Formula; Symmetry; Case; Functional; Remark; Result
amorphous InGaZnO_x (In/Ga/Zn molar ratio 2/3/1); -; "O atom (bonded to 2 Ga and 2 Zn; 3.97 Å from the defect) at interstitial H (charge +1; as a hydroxyl; nearest metals Ga at 2.4 Å, In at 2.4 Å, Zn at 2.5 Å, Ga at 2.6 Å and Ga at 2.9 Å)"; r²SCAN; "such values missed their lab check; a learned potential made the glass"; "C_Q(¹⁷O) 3.69 MHz; EFG tensor asymmetry 0.68"
Si-substituted Pca2₁ Hf0.5Zr0.5O2, 3.12% of cation sites; -; mechanically free, single Zr16Hf15SiO64 SQS, monodomain, long axis as 1, polarization as 3, sign of P taken from the fluorite reference; HSE06; not checked against measurements; "stiffness coefficient C11 360 GPa; stiffness coefficient C22 397 GPa; stiffness coefficient C33 387 GPa; stiffness coefficient C23 132 GPa; stiffness coefficient C13 104 GPa; stiffness coefficient C12 138 GPa"
elementary step CH3C(O)CHC(CH2)O* + * → CH3C(CH)O* + CH2CO* on Cu(111); -; -; rev-vdW-DF2; this method missed its lab check; transition-state energy relative to the adsorbed reactant 1.32 eV
polar o-ZrO2 with 6.25% of the cations replaced by Sc and 1.56% of the O sites left vacant as compensation; -; σ = 0, Zr30Sc2O63 SQS (one configuration), lowest path found for P reversal of 32 f.u., no constraint on the path; r²SCAN+rVV10; -; "transition-state cell volume normalized per cation site 33.83 Å³; theoretical E_gap (at the transition state) 4.29 eV"
breakdown of CCCC already adsorbed on Al/Ir-terminated IrAl(110) into CCC* and adsorbed C; -; -; harmonic transition-state theory on rev-vdW-DF2; this method missed its lab check on barriers; "log10 k_f(200 °C) in s⁻¹ -12.0; log10 k_f(300 °C) in s⁻¹ -7.6; log10 k_f(400 °C) in s⁻¹ -4.5; log10 k_b (s⁻¹ per site, unit coverages) at 300 °C -0.1"
amorphous InGaZnO_x (In/Ga/Zn molar ratio 2/1/1); -; O atom (bonded to 3 In and 1 Ga at 1.88 to 2.65 Å), melt-quench model no. 6, without defects; LAK on r²SCAN geometries; "such values missed their lab check; a learned potential made the glass"; C_Q(¹⁷O) 2.57 MHz
organosilicate glass (SiCOH) with two methyl groups to three Si (modelled as Si27C18O45H54); -; one Cl2 molecule, at one cell's bottleneck, centred 1.57 Å from the nearest atom of the undisturbed glass, closest contact Cl to H 2.40 Å, at the transition state; r²SCAN+rVV10; "the glass is a bond-switching model; for the intact gas, which may also react with the glass"; "net Bader charge on the molecule -0.03 e; molecular bond distance d_mol 1.985 Å; maximum displacement magnitude among the glass matrix atoms 1.81 Å; strain energy E_strain of the host glass 0.48 eV"
amorphous SiO2 with 4.1 OH per nm²; -; reaction O-H* + SiHCl3 → O-SiHCl2* + HCl, 1.45 nm² cell, gas at 10 Pa; transition-state theory on HSE06-D3(BJ)//r²SCAN+rVV10; "r2SCAN+rVV10 missed its lab check on sticking probabilities; one patch of a glass that a learned potential made; the adsorbed and transition states count from slightly different forms of the surface; the reference surface relaxed to a lower form; the slab has a lower form"; "log10 of the net rate per site in s⁻¹ at 150 °C, ignoring competing reactions -3.6; log10 of the net rate per site in s⁻¹ at 250 °C, ignoring competing reactions -3.3; log10 of the net rate per site in s⁻¹ at 350 °C, ignoring competing reactions -3.0; log10 of the net rate per site in s⁻¹ at 450 °C, ignoring competing reactions -2.8"
cubic Sc2O3; Ia-3; vacancy of O next to a vacancy of Sc, charge -1, on the Sc site with 6 O at 2.08 to 2.16 Å, atom: Sc with 5 O at 1.97 to 2.13 Å, 2.3 Å from the defect; r²SCAN; -; "QTAIM atomic charge of Sc in the ground state 2.01 e; Δq_Bader(Sc) relative to the pristine bulk -0.06 e"
gaseous SiMe3(O2CH); -; name: (formato)trimethylsilane; B2GP-PLYP-D3(BJ)//ωB97X-D3(BJ); not checked against measurements; "vertical IE 10.71 eV; adiabatic ionisation potential (AIP) 9.37 eV"
NO adsorbate on Ru(0001) precovered with ethylcyclopentadienyl at an areal density of 1.9 nm⁻²; -; in-plane cell area 1.59 nm²; rev-vdW-DF2; this method missed its lab check on clean surfaces; ΔE_ads (negative for stable adsorption) -3.01 eV
wurtzite ZnO; P63mc; F on O's site, charge +1, no free-carrier scattering, 1e20 defects/cm³; r²SCAN + T-matrix and Boltzmann transport; "this method missed its lab check on dopants that give free carriers; the defect's scattering is probably a little low"; "average phonon-defect scattering rate at 1.5 THz due to force-constant changes only 0.59 ns⁻¹; average phonon-defect scattering rate at 2 THz due to force-constant changes only 3.1 ns⁻¹; average phonon-defect scattering rate at 3 THz due to force-constant changes only 32 ns⁻¹; average phonon-defect scattering rate at 4 THz due to force-constant changes only 26 ns⁻¹"